Compound, System, Functional, Remark, Result
bare Ru(0001), "reaction HfCpCl3 → C5H4Cl3Hf* + H* (by C-H scission; HfCpCl3 = trichloro(cyclopentadienyl)hafnium) at a full inhibitor layer of butanethiol (bound by BuSH → C4H9S* + ½ H2; 5.7 per nm²), less one molecule per cell,, 1.57 nm² cell", optB88-vdW//r2SCAN+rVV10, not checked against measurements; an unconfirmed saddle, "apparent barrier (transition state vs. separated reactants) 0.68 eV; activation barrier from the adsorbed state 1.40 eV; ΔE‡ shift of the TS level by the inhibitor (inhibited − uninhibited, best site on each) 2.40 eV"
a-HfO2 slab with 6.7 surface OH per nm², "reaction O-H* + HfCp2Cl2 → O-Hf(C5H5)Cl2* + CpH (HfCp2Cl2 = dichlorobis(cyclopentadienyl)hafnium) at a full inhibitor layer of butanethiol (bound by BuSH + OH* → C4H9S* + H2O; 3.3 per nm²), simulation cell cross-section 1.19 nm²", rev-vdW-DF2//r2SCAN+rVV10, "not checked against measurements; a surface atom is drawn up, over an unknown barrier; from a constrained structure, not a true saddle; one patch of a glass that a learned potential made", "apparent barrier (transition state vs. separated reactants) 1.49 eV; activation barrier from the adsorbed state 2.23 eV; ΔE‡ shift of the TS level by the inhibitor (inhibited − uninhibited, best site on each) 1.91 eV"
non-crystalline Si3N4 with 4.3 surface NH2 and 4.3 surface NH per square nanometer, "reaction [C11H19O2]* + Ru(tmm)(CO)3 → [C11H19O2]Ru(tmm)(CO)2* + CO (Ru(tmm)(CO)3 = tricarbonyl(trimethylenemethane)ruthenium) at a full inhibitor layer of 2,2,6,6-tetramethyl-3,5-heptanedione (enol) (bound by Hthd + NH2* → C11H19O2* + NH3; 1.7 per nm²), less one molecule per cell,, simulation cell cross-section 1.16 nm²", rev-vdW-DF2//r2SCAN+rVV10, not checked against measurements; an unconfirmed saddle; its edge-sharing tetrahedra may be unusually reactive; one patch of a glass that a learned potential made; the reference layer relaxed to a lower form; the slab has a lower form, apparent barrier (transition state vs. separated reactants) 1.58 eV; activation barrier from the adsorbed state 2.20 eV
amorphous SiO2 with 4.1 OH per nm², "reaction [C5H9O2]* + Ru(EtCp)2 → EtCp* + [C5H9O2]Ru(EtCp) (Ru(EtCp)2 = bis(ethylcyclopentadienyl)ruthenium) at a full inhibitor layer of pivalic acid (bound by tBuCOOH + OH* → C5H9O2* + H2O; 2.8 per nm²), less one molecule per cell,, 1.45 nm² cell", optB88-vdW//r2SCAN+rVV10, "not checked against measurements; from a constrained structure, not a true saddle; one patch of a glass that a learned potential made; the slab has a lower form", apparent barrier (transition state vs. separated reactants) 3.73 eV; activation barrier from the adsorbed state 5.02 eV
clean (110) surface of tungsten, "reaction Mo(NtBu)2(NMe2)2 → Mo(NtBu)(NMe2)2* + NtBu* (Mo(NtBu)2(NMe2)2 = bis(tert-butylimido)bis(dimethylamido)molybdenum) at a full inhibitor layer of acetylacetone (enol) (bound by Hacac → C5H7O2* + ½ H2; 2.7 per nm²), less one molecule per cell,, simulation cell cross-section 1.48 nm²", r2SCAN+rVV10, "not checked against measurements; the inhibitors move aside, over an unknown barrier", "apparent barrier (transition state vs. separated reactants) 0.70 eV; activation barrier from the adsorbed state 1.57 eV; ΔE‡ shift of the TS level by the inhibitor (inhibited − uninhibited, best site on each) 5.88 eV; reaction energy from the separated reactants to the adsorbed products -0.26 eV"
a-Al2O3 slab with 7.2 surface OH per nm², "reaction [C2F3O2]* + Mo(CO)6 → [C2F3O2]Mo(CO)5* + CO at a full inhibitor layer of CF3COOH (bound by CF3COOH + OH* → C2O2F3* + H2O; 3.6 per nm²), less one molecule per cell,, simulation cell cross-section 1.11 nm²", r2SCAN+rVV10, not checked against measurements; one patch of a glass that a learned potential made; the slab has a lower form, apparent barrier (transition state vs. separated reactants) 0.51 eV; activation barrier from the adsorbed state 1.57 eV; reaction energy from the separated reactants to the adsorbed products 0.38 eV; reaction energy between isolated reactants and isolated products 0.61 eV
clean (111) surface of copper, "reaction Hf(NMe2)4 → Hf(NMe2)3* + NMe2* (Hf(NMe2)4 = tetrakis(dimethylamido)hafnium) at a full inhibitor layer of 1,3-dimethylimidazol-2-ylidene (bound by IMe → C5H7N2* + ½ H2; 3.4 per nm²), simulation cell cross-section 1.48 nm²", r2SCAN+rVV10, "not checked against measurements; from a constrained structure, not a true saddle; the inhibitors move aside, over an unknown barrier", apparent barrier (transition state vs. separated reactants) 2.92 eV; activation barrier from the adsorbed state 3.68 eV
clean (110) surface of molybdenum, "reaction MoCl5 → MoCl4* + Cl* at a full inhibitor layer of trimethylamine (bound by NMe3 → C3H8N* + ½ H2; 3.3 per nm²), less one molecule per cell,, simulation cell cross-section 1.54 nm²", rev-vdW-DF2//r2SCAN+rVV10, "not checked against measurements; from a constrained structure, not a true saddle; other bonds change too", apparent barrier (transition state vs. separated reactants) -4.94 eV; activation barrier from the adsorbed state 0.35 eV
bare TiN(100) surface, "reaction [CH3S]* + MoCl5 → Cl* + [CH3S]MoCl4 at a full inhibitor layer of methanethiol (bound by MeSH → CH3S* + ½ H2; 6.2 per nm²), simulation cell cross-section 1.78 nm²", rev-vdW-DF2//r2SCAN+rVV10, "not checked against measurements; from a constrained structure, not a true saddle", apparent barrier (transition state vs. separated reactants) -0.13 eV
amorphous WO3 with 4.1 OH/nm² (model of the native oxide on W), "reaction O-H* + HfCl4 → O-HfCl3* + HCl at a full inhibitor layer of (dimethylamino)trimethylsilane (bound by SiMe3(NMe2) + H* → SiC3H9* + C2H7N; 2.7 per nm²), simulation cell cross-section 1.46 nm²", ωB97M-V//r2SCAN+rVV10, "not checked against measurements; from a constrained structure, not a true saddle; one patch of a glass that a learned potential made; the true top may be higher", "apparent barrier (transition state vs. separated reactants) 1.12 eV; activation barrier from the adsorbed state 1.60 eV; ΔE‡ shift of the TS level by the inhibitor (inhibited − uninhibited, best site on each) 1.84 eV"
a-Ta2O5 (4.7 OH/nm²) bearing O-MoO2Cl* from O-H* + MoO2Cl2 → O-MoO2Cl* + HCl, "reaction MoO2Cl* + H2 → MoHOCl(OH)*, simulation cell cross-section 1.27 nm²", HSE06-D3(BJ)//r2SCAN+rVV10, not checked against measurements; one patch of a glass that a learned potential made; the precursor's own reaction is doubtful; the reference surface relaxed to a lower form; the slab has a lower form, apparent barrier (transition state vs. separated reactants) 1.46 eV; reaction energy from the separated reactants to the adsorbed products 0.15 eV